DFT results

compound & space group & theory & permittivity at 633 nm (ε1) & permittivity at 633 nm (ε2) \\
\hline
ScRuPdSn & F-43m & r²SCAN & 4.1 & 14 \\
Sc$_4$PtCu$_2$Zn & R$\bar{3}$m, No. 166 & r²SCAN & -3.0 & 8.9 \\
V$_5$Mo$_4$Re & P4/mmm, No. 123 & r²SCAN & -1.1 & 27 \\
MgAu$_6$Zn$_5$ & Cmmm, No. 65 & r²SCAN & -13 & 16 \\
Mg$_2$AuZn & Fm$\bar{3}$m, No. 225 & r²SCAN & -34 & 13 \\
Ti3CoNi2 & P4/mmm & r²SCAN & 6.6 & 11 \\
LaRhAs$_2$ & Cmcm, No. 63 & r²SCAN & 3.5 & 16 \\
NiTi$_3$S$_6$ & R$\bar{3}$, No. 148 & r²SCAN & 4.8 & 9.8 \\